Computed values

Compound	Space group	Case	Theory	Remark	Result
NbAu6Ag	C2/m, #12	-3.6% uniaxial strain along [001], other dimensions held	r²SCAN	-	mean distance to the nearest neighbour 2.823 Å; shortest distance from Ag to its first shell of neighbours 2.852 Å; longest distance from Ag to its first shell of neighbours 2.921 Å
R-Nb2O5	C2/m, #12	+1.5% biaxial strain in the (100) plane, other dimensions held	HSE06	-	mean distance to the nearest neighbour 1.846 Å; shortest distance from O to its first shell of neighbours 1.748 Å; longest distance from O to its first shell of neighbours 2.179 Å
CuGaOTe	P4/nmm, #129	on the lattice of CuAlOTe	r²SCAN	-	mean distance to the nearest neighbour 2.287 Å; mean distance from the Ga site to its 4 nearest neighbours 2.006 Å
SnSb3	Pmm2, #25	-	r²SCAN	doubtful: two programs disagree under PBEsol	mean distance to the nearest neighbour 2.915 Å
MoNi7	P-6m2, #187	+1% biaxial strain in the (0001) plane, other dimensions held	r²SCAN	-	mean distance to the nearest neighbour 2.494 Å; shortest distance from Mo to its first shell of neighbours 2.515 Å; longest distance from Mo to its first shell of neighbours 2.525 Å
CrFe2Ni5	I4/mmm, #139	-3% biaxial strain in the (001) plane, other dimensions held	PBEsol	doubtful	mean distance to the nearest neighbour 2.389 Å; shortest distance from Fe to its first shell of neighbours 2.389 Å; longest distance from Fe to its first shell of neighbours 2.448 Å
beta-Zn2V2O7	C2/m	-4.5% biaxial strain in the (001) plane, other dimensions held	HSE06	-	mean distance to the nearest neighbour 1.728 Å; shortest distance from Zn to its first shell of neighbours 1.937 Å; longest distance from Zn to its first shell of neighbours 2.365 Å
TiTaO4	I-4m2, #119	+1.6% biaxial strain in the (001) plane, other dimensions held	r²SCAN	-	mean distance to the nearest neighbour 2.005 Å; shortest distance from Ta to its first shell of neighbours 1.979 Å; longest distance from Ta to its first shell of neighbours 2.023 Å
SrCuF6	C2/m, #12	on the lattice of CaCuF6	PBEsol	-	mean distance to the nearest neighbour 1.915 Å; mean distance from the Sr site to its 10 nearest neighbours 2.521 Å
Ti2TaMo	P4/mmm, #123	on the lattice of Ti2TaFe	r²SCAN	-	mean distance to the nearest neighbour 2.668 Å; mean distance from the Mo site to its 8 nearest neighbours 2.619 Å
SiS2	P42/nmc, #137	on the lattice of GeS2	rVV10	-	mean distance to the nearest neighbour 2.211 Å; mean distance from the Si site to its 4 nearest neighbours 2.211 Å
GeClI	Pnma, #62	on the lattice of SnClI	r2SCAN+rVV10	-	mean distance to the nearest neighbour 2.505 Å; mean distance from the Ge site to its 5 nearest neighbours 2.847 Å
Pb2Hg6Se4Te3S	Fmm2	on the lattice of Pb2Cd6Se4Te3S	HSE06	-	mean distance to the nearest neighbour 2.720 Å; mean distance from the Hg site to its 4 nearest neighbours 2.738 Å
Sc2CrNi9	P4/mmm, #123	on the lattice of Sc2CrPt9	r²SCAN	-	mean distance to the nearest neighbour 2.751 Å; mean distance from the Ni site to its 12 nearest neighbours 2.800 Å
In3AlP2Sb2	Amm2, #38	+2% uniaxial strain along [100], other dimensions held	r²SCAN	-	mean distance to the nearest neighbour 2.588 Å; shortest distance from P to its first shell of neighbours 2.448 Å; longest distance from P to its first shell of neighbours 2.632 Å
VRhCoIr	Pmmm, #47	+1.6% biaxial strain in the (001) plane, other dimensions held	r²SCAN	-	mean distance to the nearest neighbour 2.627 Å; shortest distance from Co to its first shell of neighbours 2.627 Å; longest distance from Co to its first shell of neighbours 2.676 Å
Ti5SSe9	P3m1, #156	on the lattice of Hf5SSe9	r2SCAN+D3(BJ)	-	mean distance to the nearest neighbour 2.584 Å; mean distance from the Ti site to its 6 nearest neighbours 2.589 Å
NiB4	R-3m, #166	+1.6% biaxial strain in the (0001) plane, other dimensions held	r²SCAN	-	mean distance to the nearest neighbour 1.761 Å; shortest distance from Ni to its first shell of neighbours 2.061 Å; longest distance from Ni to its first shell of neighbours 2.105 Å
AlB2-type NbB2	P6/mmm	+4.5% shear strain between [11-20] and [0001]	r²SCAN	-	mean distance to the nearest neighbour 1.993 Å; shortest distance from B to its first shell of neighbours 1.791 Å; longest distance from B to its first shell of neighbours 1.793 Å
Ag2TiS3	Cmc21, #36	on the lattice of Ag2GeS3	r²SCAN	-	mean distance to the nearest neighbour 2.333 Å; mean distance from the Ti site to its 4 nearest neighbours 2.281 Å
AuGeSb	P213, #198	on the lattice of AuSnSb	PBEsol	-	mean distance to the nearest neighbour 2.717 Å; mean distance from the Ge site to its 4 nearest neighbours 2.711 Å
YAsTe	Pnma, #62	+3% shear strain between [001] and [100]	r²SCAN	doubtful: the cells may differ in a second way, such as a distortion that only some of them made, so their differences needn't come from the stated change	mean distance to the nearest neighbour 2.904 Å; shortest distance from Y to its first shell of neighbours 3.036 Å; longest distance from Y to its first shell of neighbours 3.378 Å
Sr2CaGa2As4	C2/m, #12	-3.6% biaxial strain in the (001) plane, other dimensions held	r²SCAN	-	mean distance to the nearest neighbour 2.635 Å; shortest distance from Ca to its first shell of neighbours 2.908 Å; longest distance from Ca to its first shell of neighbours 3.243 Å
Rh3Ir5	I-4m2, #119	on the lattice of Rh3Pt5	r²SCAN	-	mean distance to the nearest neighbour 2.736 Å; mean distance from the Ir site to its 12 nearest neighbours 2.752 Å
ScMn2B6	Immm, #71	on the lattice of YMn2B6	r²SCAN	-	mean distance to the nearest neighbour 1.914 Å; mean distance from the Sc site to its 26 nearest neighbours 3.003 Å
Hf2FeN	P63/mmc, #194	on the lattice of Hf2GaN	r²SCAN	-	mean distance to the nearest neighbour 2.422 Å; mean distance from the Fe site to its 12 nearest neighbours 3.000 Å
BePbHgSe3	Cm, #8	on the lattice of BeCdHgSe3	HSE06	-	mean distance to the nearest neighbour 2.343 Å; mean distance from the Pb site to its 4 nearest neighbours 2.861 Å
BaGdS2	R-3m	-3.6% biaxial strain in the (0001) plane, other dimensions held	PBEsol	-	mean distance to the nearest neighbour 2.809 Å; shortest distance from Gd to its first shell of neighbours 2.735 Å; longest distance from Gd to its first shell of neighbours 2.735 Å
Mo3Ga4	Immm, #71	on the lattice of Nb3Ga4	PBEsol	-	mean distance to the nearest neighbour 2.509 Å; mean distance from the Mo site to its first shell of neighbours 2.834 Å
Cd2Pb2SeTe3	Fmm2	on the lattice of Cd2Hg2SeTe3	HSE06	-	mean distance to the nearest neighbour 2.720 Å; mean distance from the Pb site to its 4 nearest neighbours 2.959 Å
Zr8Fe3Pt	C222, #21	+1.2% shear strain between [001] and [010]	r²SCAN	-	mean distance to the nearest neighbour 2.688 Å; shortest distance from Zr to its first shell of neighbours 2.629 Å; longest distance from Zr to its first shell of neighbours 2.836 Å
Cu3VO4	P-3m1, #164	on the lattice of Cu3PO4	r2SCAN+D3(BJ)	-	mean distance to the nearest neighbour 1.787 Å; mean distance from the V site to its 4 nearest neighbours 1.727 Å